First-principles data

Ag4Lu3LaO4 (I4mm, no. 107) by MACE-MPA-0 (machine-learned potential) (remark: doubtful: the cell and its end members may not have kept one structure) => energy of mixing ΔE_mix (reference states: LaAgO and LuAgO, both in space group P4/nmm) 14.84 meV/atom